DFT results

Compound	Space group	System	Functional	Result
WAs2	I4/mmm	on the lattice of WSi2	GGA-PBEsol	mean nearest-neighbour (NN) spacing 2.603 Å; average distance from the As site to its 10 nearest neighbors 2.610 Å
Ni2PtIrSi4	Pm, no. 6	biaxially strained by +2% in the (100) plane, cell otherwise fixed	GGA-PBE	mean nearest-neighbour (NN) spacing 2.391 Å; shortest Ir–neighbor distance in the first coordination shell 2.361 Å; maximum first-shell Ir–neighbour separation r_max 2.934 Å
SnNaP	P4/nmm, no. 129	lattice fixed to that of NaZnP	GGA-PBEsol	mean nearest-neighbour (NN) spacing 2.605 Å; average distance from the Sn site to its 4 nearest neighbors 2.833 Å
yttrium orthoferrite	R-3c, no. 167	lattice fixed to that of YAlO3	GGA-PBEsol	mean nearest-neighbour (NN) spacing 1.955 Å; average distance from the Fe site to its 6 nearest neighbors 1.895 Å
ordered MoS1.5Se0.5	-	isolated sheet, strained +1.2% along both in-plane axes	r²SCAN	mean nearest-neighbour (NN) spacing 2.433 Å; thickness d from the bottommost to the topmost atom 3.235 Å; shortest Se–neighbor distance in the first coordination shell 2.535 Å; maximum first-shell Se–neighbour separation r_max 2.540 Å
ordered In0.75Ga0.25Te	P3m1, no. 156	lattice fixed to that of In3GaSe4	PBE+D3(BJ)	mean nearest-neighbour (NN) spacing 2.666 Å; average distance from the Te site to its 3 nearest neighbors 2.728 Å
Ni4CoRu3	P2/m, no. 10	[001], [010] shear strain component = +3.38%	GGA-PBEsol	mean nearest-neighbour (NN) spacing 2.493 Å; shortest Ru–neighbor distance in the first coordination shell 2.491 Å; maximum first-shell Ru–neighbour separation r_max 2.600 Å
InSc2YN4	R-3m, no. 166	under uniaxial strain of -3.6% in the [0001] direction, other dimensions fixed	GGA-PBEsol	mean nearest-neighbour (NN) spacing 2.258 Å; shortest Y–neighbor distance in the first coordination shell 2.345 Å; maximum first-shell Y–neighbour separation r_max 2.345 Å
ThP2C	R-3m, no. 166	lattice fixed to that of ThB2C	r²SCAN	mean nearest-neighbour (NN) spacing 1.787 Å; average distance from the P site to its first coordination shell 1.513 Å
ordered W0.25Mo0.75S1.25Se0.75	Pm, no. 6	[010], [001] shear strain component = +2.25%	PBE+D3(BJ)	mean nearest-neighbour (NN) spacing 2.430 Å; shortest Mo–neighbor distance in the first coordination shell 2.396 Å; maximum first-shell Mo–neighbour separation r_max 2.531 Å
ordered W0.75Mo0.25Ge0.25Si1.75	Amm2, no. 38	biaxially strained by +3% in the (010) plane, cell otherwise fixed	r²SCAN	mean nearest-neighbour (NN) spacing 2.641 Å; shortest Ge–neighbor distance in the first coordination shell 2.680 Å; maximum first-shell Ge–neighbour separation r_max 2.737 Å
NiCoSi4	R-3m, no. 166	under uniaxial strain of +3% in the [0001] direction, other dimensions fixed	GGA-PBEsol	mean nearest-neighbour (NN) spacing 2.317 Å; shortest Ni–neighbor distance in the first coordination shell 2.339 Å; maximum first-shell Ni–neighbour separation r_max 2.394 Å
AlHf6SiC4	P-6m2, no. 187	lattice fixed to that of W6AlSiC4	GGA-PBEsol	mean nearest-neighbour (NN) spacing 2.226 Å; average distance from the Hf site to its first coordination shell 2.165 Å
vanadium diboride	P6/mmm, no. 191	lattice fixed to that of TaB2	GGA-PBE	mean nearest-neighbour (NN) spacing 2.008 Å; average distance from the V site to its 12 nearest neighbors 2.444 Å
IrPdSi2	Pmm2	on the lattice of IrNiSi2	GGA-PBEsol	mean nearest-neighbour (NN) spacing 2.382 Å; average distance from the Pd site to its 12 nearest neighbors 2.644 Å
AlAgTa6	Pm-3, no. 200	biaxially strained by +1.5% in the (001) plane, cell otherwise fixed	LDA	mean nearest-neighbour (NN) spacing 2.647 Å; shortest Al–neighbor distance in the first coordination shell 2.870 Å; maximum first-shell Al–neighbour separation r_max 2.899 Å
Hf4SSeTe6	-	sheet	PBE+D3(BJ)	mean nearest-neighbour (NN) spacing 2.738 Å; thickness d from the bottommost to the topmost atom 10.31 Å; lattice constant a 3.836 Å; lattice constant b 6.660 Å; average distance from the Hf site to its 8 nearest neighbors 3.049 Å
Sr2MnAlO6	P4/mmm	on the lattice of Sr2MnFeO6	GGA-PBEsol	mean nearest-neighbour (NN) spacing 2.034 Å; average distance from the Al site to its 6 nearest neighbors 1.918 Å
SnCuNi2	Amm2, no. 38	[010], [001] shear strain component = +1.12%	GGA-PBE	mean nearest-neighbour (NN) spacing 2.575 Å; shortest Sn–neighbor distance in the first coordination shell 2.637 Å; maximum first-shell Sn–neighbour separation r_max 2.739 Å
ScBi2SbSe2Te4	-	isolated sheet, strained +3% along both in-plane axes	GGA-PBE	mean nearest-neighbour (NN) spacing 2.932 Å; thickness d from the bottommost to the topmost atom 7.028 Å; shortest Sb–neighbor distance in the first coordination shell 2.924 Å; maximum first-shell Sb–neighbour separation r_max 3.341 Å
AlSc2N3	P-3m1, no. 164	under uniaxial strain of +2% in the [11-20] direction, other dimensions fixed	GGA-PBEsol	mean nearest-neighbour (NN) spacing 2.153 Å; shortest N–neighbor distance in the first coordination shell 2.093 Å; maximum first-shell N–neighbour separation r_max 2.226 Å
marcasite iron ditelluride	Pnnm, no. 58	under uniaxial strain of +2% in the [010] direction, other dimensions fixed	GGA-PBE	mean nearest-neighbour (NN) spacing 2.576 Å; shortest Te–neighbor distance in the first coordination shell 2.576 Å; maximum first-shell Te–neighbour separation r_max 2.596 Å
Ti2Si3C5	P3m1, no. 156	under uniaxial strain of +2.4% in the [1-100] direction, other dimensions fixed	GGA-PBE	mean nearest-neighbour (NN) spacing 1.941 Å; shortest C–neighbor distance in the first coordination shell 1.874 Å; maximum first-shell C–neighbour separation r_max 2.109 Å
SnGe3	R3m	+2% biaxial strain in the (11-20) plane, other dimensions held	GGA-PBEsol	mean nearest-neighbour (NN) spacing 2.543 Å; shortest Sn–neighbor distance in the first coordination shell 2.623 Å; maximum first-shell Sn–neighbour separation r_max 2.692 Å
Zn5Cu4Ni	P4/mmm, no. 123	biaxially strained by +1.6% in the (001) plane, cell otherwise fixed	GGA-PBE	mean nearest-neighbour (NN) spacing 2.606 Å; shortest Zn–neighbor distance in the first coordination shell 2.543 Å; maximum first-shell Zn–neighbour separation r_max 2.767 Å
GaAl3P3As	R3m	+2.4% uniaxial strain along [0001], other dimensions held	LDA	mean nearest-neighbour (NN) spacing 2.384 Å; shortest Al–neighbor distance in the first coordination shell 2.378 Å; maximum first-shell Al–neighbour separation r_max 2.477 Å
Ge4N4OS	Cm	+2% uniaxial strain along [010], other dimensions held	LDA	mean nearest-neighbour (NN) spacing 1.842 Å; shortest O–neighbor distance in the first coordination shell 1.767 Å; maximum first-shell O–neighbour separation r_max 1.767 Å
Zn2Zr	Fd-3m, no. 227	lattice fixed to that of TaZn2	GGA-PBE	mean nearest-neighbour (NN) spacing 2.656 Å; average distance from the Zr site to its 16 nearest neighbors 2.977 Å
HfZr2Cr	Pmmm	-3% biaxial strain in the (010) plane, other dimensions held	GGA-PBEsol	mean nearest-neighbour (NN) spacing 2.856 Å; shortest Cr–neighbor distance in the first coordination shell 2.856 Å; maximum first-shell Cr–neighbour separation r_max 3.362 Å
PbSiGe	Cm, no. 8	lattice fixed to that of SnSiGe	GGA-PBE	mean nearest-neighbour (NN) spacing 2.476 Å; average distance from the Pb site to its 4 nearest neighbors 2.739 Å
Sn8AuPd	C222, no. 21	under uniaxial strain of +1.6% in the [010] direction, other dimensions fixed	GGA-PBEsol	mean nearest-neighbour (NN) spacing 2.807 Å; shortest Pd–neighbor distance in the first coordination shell 2.796 Å; maximum first-shell Pd–neighbour separation r_max 2.804 Å
ordered Sn0.5Ge0.25Si0.25O2	Imm2, no. 44	biaxially strained by -3.6% in the (001) plane, cell otherwise fixed	GGA-PBE	mean nearest-neighbour (NN) spacing 1.844 Å; shortest Si–neighbor distance in the first coordination shell 1.753 Å; maximum first-shell Si–neighbour separation r_max 1.885 Å